Simulation summary

Q: What does r2SCAN+rVV10 give for one CO molecule in Si₄O₅N₂ (amorphous) (at one cell's bottleneck, in a ring of 8 Si, 3 N and 5 O atoms, centred 1.92 Å from the nearest atom of the undisturbed glass, closest contact C to O 2.34 Å, at the transition state) (remark: a learned potential made the glass; for the intact gas, which may also react with the glass)?
A: The highest harmonic frequency from the guest-only partial Hessian is 2150 1/cm, the 2nd highest harmonic frequency of the guest (host atoms fixed) is 310 1/cm, the rigid-host harmonic frequency ω of guest mode 3 (in descending order of frequency) is 290 1/cm, the guest harm. vib. freq. (4th highest, glass fixed) is 180 1/cm and the guest harm. vib. freq. (5th highest, glass fixed) is 130 1/cm.

Q: What does r2SCAN+rVV10 give for one Ar atom in Al₂SiO₅ (amorphous) (at one cell's lowest site, centred 2.48 Å from the nearest atom of the undisturbed glass, closest contact Ar to O 2.80 Å, at rest) (remark: a learned potential made the glass; bonds of the glass change; counted from a lower form of the glass)?
A: The highest harmonic frequency from the guest-only partial Hessian is 210 1/cm, the 2nd highest harmonic frequency of the guest (host atoms fixed) is 140 1/cm and the rigid-host harmonic frequency ω of guest mode 3 (in descending order of frequency) is 100 1/cm.

Task: estimate the r2SCAN+rVV10 result for one CH4 molecule in organosilicate glass (SiCOH) with CH3/Si = 2/3 (Si₂₇C₁₈O₄₅H₅₄ model) (at one cell's lowest site, centred 1.04 Å from the nearest atom of the undisturbed glass, closest contact H to H 2.46 Å, at rest) (remark: the glass is a bond-switching model).
Answer: guest harm. vib. freq. (13th highest, glass fixed) 140 1/cm, guest harm. vib. freq. (14th highest, glass fixed) 100 1/cm and guest harm. vib. freq. (15th highest, glass fixed) 80 1/cm

Task: estimate the r2SCAN+rVV10 result for one H2 molecule in Si₃₂C₁₆O₄₈H₃₂ supercell representing OSG (SiCOH) with one CH₂ bridge per three oxygen bridges (at one cell's lowest site, centred 2.55 Å from the nearest atom of the undisturbed glass, closest contact H to H 2.56 Å, at rest) (remark: the glass is a bond-switching model).
Answer: highest harmonic frequency from the guest-only partial Hessian 4350 1/cm, 2nd highest harmonic frequency of the guest (host atoms fixed) 290 1/cm, rigid-host harmonic frequency ω of guest mode 3 (in descending order of frequency) 240 1/cm, guest harm. vib. freq. (4th highest, glass fixed) 170 1/cm and guest harm. vib. freq. (5th highest, glass fixed) 140 1/cm